Simulation summary

Task: estimate the MACE-MPA-0 (machine-learned potential) result for a neutral vacant tantalum site (4-fold site) in pentatantalum trisilicide in Fmmm, #69 (32-atom supercell, Si-rich conditions).
Answer: energy of formation 1.35 eV

Q: What does PBE+D3 give for a neutral selenium-on-sulfur antisite defect in In₄Se₃S in P3m1, #156 (32-atom supercell, elemental reference states) (remark: doubtful: it includes the strain energy of another functional's geometry)?
A: The energy of formation is 0.19 eV.

Q: What does DFT-PBEsol give for a neutral vacant zirconium site in zirconium titanate in I4₁/a, #88 (24-atom supercell, elemental reference states)?
A: The energy of formation is 16.42 eV.

Q: What does PET-MAD-S 1.6 (machine-learned potential) give for neutral interstitial hydrogen in Ti₂CN in R3̄m, #166 (28-atom supercell, elemental reference states)?
A: The energy of formation is 1.36 eV.

Q: What does SevenNet-l3i5 (machine-learned potential) give for a neutral vacant carbon site in Ti₃CN₂ in Immm, #71 (30-atom supercell, elemental reference states)?
A: The energy of formation is 1.28 eV.

Task: estimate the SevenNet-0 (machine-learned potential) result for a neutral vacant sulfur site (next to 1 Hf and 2 Pt) in HfPtS₂Se₂ in Pm, #6 (24-atom supercell, elemental reference states) (remark: doubtful: it includes the strain energy of another functional's geometry).
Answer: energy of formation 0.67 eV

Task: estimate the DFT-PBEsol result for a neutral vacant germanium site (site 2 of 3) in Ge₅C in I4̄m2, #119 (30-atom supercell, Ge-rich conditions).
Answer: energy of formation 0.34 eV

Task: estimate the DFT (LDA) result for a neutral copper-on-silver antisite defect in Mg₂Cu₃Ag in R3̄m, #166 (24-atom supercell, elemental reference states).
Answer: energy of formation -0.07 eV

Q: What does DFT (LDA) give for a neutral vacant germanium site in β-germanium(IV) nitride (28-atom supercell, Ge-rich conditions) (remark: doubtful: it includes the strain energy of another functional's geometry)?
A: The energy of formation is 10.11 eV.

Q: What does DFT-PBE give for neutral interstitial hydrogen in rutile titania (24-atom supercell, O-rich conditions) (remark: doubtful: it includes the strain energy of another functional's geometry)?
A: The energy of formation is 0.57 eV.

Task: estimate the DFT (LDA) result for a neutral germanium self-interstitial in GeSi₃ in Amm2, #38 (+0.75% biaxial (112̄0) strain, 32-atom supercell, Ge-rich conditions) (remark: doubtful: it includes the strain energy of another functional's geometry).
Answer: energy of formation 2.97 eV

Q: What does DFT-PBEsol give for a neutral magnesium-on-zinc antisite defect (site 1 of 2) in Mg₃CdZn₂O₆ in P3m1, #156 (36-atom supercell, elemental reference states) (remark: doubtful: it includes the strain energy of another functional's geometry)?
A: The energy of formation is -2.38 eV.

Task: estimate the DFT (r2SCAN) result for neutral interstitial lithium in antiperovskite Na₃OCl (40-atom supercell, elemental reference states).
Answer: energy of formation 2.14 eV

Task: estimate the SevenNet-0 (machine-learned potential) result for a neutral vacant silicon site (site 6 of 9) in SnSi₉ in Cm, #8 (30-atom supercell, Si-rich conditions).
Answer: energy of formation 2.27 eV

Task: estimate the DFT-PBEsol result for a neutral bismuth-on-gallium antisite defect (next to 3 Bi and 1 P) in InGa₂P₂Bi in P3m1, #156 (24-atom supercell, elemental reference states).
Answer: energy of formation 1.13 eV

Q: What does PBEsol+D3(BJ) give for a neutral antimony-on-phosphorus antisite defect in Al₄PSbAs₂ in I4̄, #82 (32-atom supercell, elemental reference states) (remark: doubtful: it includes the strain energy of another functional's geometry)?
A: The energy of formation is 0.87 eV.